First-principles data

According to r2SCAN with HSE06 band edges, v<sub>Mg</sub> in tetragonal MgZnS<sub>2</sub> (space group P-4m2, #115) (remark: further charges may be stable) has a (3+/2+) charge transition level above the VBM of 0.12 eV, a (3+/2+) charge transition level below the CBM of 3.68 eV, a (2+/0) charge transition level above the VBM of 0.93 eV, a (2+/0) charge transition level below the CBM of 2.88 eV, a (1-/2-) charge transition level above the VBM of 1.98 eV and a (1-/2-) charge transition level below the CBM of 1.83 eV.